Within PBEsol (partly with r2SCAN force constants) + T-matrix and Boltzmann transport, a Zn interstitial (Znᵢ) in corundum (aluminum(III) oxide) (charge state +2, free-carrier scattering neglected, directionally averaged) (remark: the same calculation in r2SCAN missed its lab check on dopants that give free carriers; the defect's scattering is probably a little low) is found to have a threshold defect concentration (lowering the lattice thermal conductivity at 300 K by 10%) of 2.7e+19 cm⁻³ and a threshold defect concentration (lowering the lattice thermal conductivity at 300 K by 50%) of 4.2e+20 cm⁻³. Within PBEsol (partly with r2SCAN force constants) + T-matrix and Boltzmann transport, Ga replacing Zn (GaZn) in wurtzite zinc monoxide (No. 186) (charge state +1, free-carrier scattering neglected, directionally averaged) (remark: the same calculation in r2SCAN missed its lab check on dopants that give free carriers; the defect's scattering is probably a little low) is found to have a threshold defect concentration (lowering the lattice thermal conductivity at 300 K by 10%) of 1.3e+20 cm⁻³.